First-principles data

| compound | functional | remark | specific heat capacity in the harmonic approximation at 500 K [J/(g K)] | specific heat capacity in the harmonic approximation at 600 K [J/(g K)] |
|---|---|---|---|---|
| non-crystalline Al–Si–O–N (26.8 at.% Al, 15.8 at.% Si, 28.7 at.% O and 28.7 at.% N) | r2SCAN+rVV10 | a learned potential made the glass | 0.989 | 1.05 |
| a-FeYSiB (atomic ratio Fe:Y:Si:B = 55:20:12:13) | DFT-r2SCAN | a learned potential made the glass | 0.450 | 0.456 |
| non-crystalline Al–Sc–O (30 at.% Al, 10 at.% Sc and 60 at.% O) | r2SCAN+rVV10 | a learned potential made the glass | 0.951 | 0.997 |
| non-crystalline Al–Y–Hf–O (18.8 at.% Al, 11.1 at.% Y, 8.4 at.% Hf and 61.7 at.% O) | r2SCAN+rVV10 | a learned potential made the glass | 0.544 | 0.566 |